Calculated properties

Calculations on a Zn atom (bonded to 5 O at 1.93 to 2.23 Å) in amorphous mixed oxide of indium, gallium and zinc in the atomic proportions 2:1:2 (quenched sample no. 3, free of defects) with HSE06 on r²SCAN geometries (remark: such values missed their lab check; a learned potential made the glass) yield a quadrupole coupling C_Q of ⁶⁷Zn of 35.6 MHz.
With r²SCAN-D4//ωB97X-D3(BJ), we obtain for gaseous AlH2(iPr) (name: dihydrido(isopropyl)aluminium) (remark: this method's mean absolute error is over its lab check's limit) a vertical ionization energy of 9.03 eV.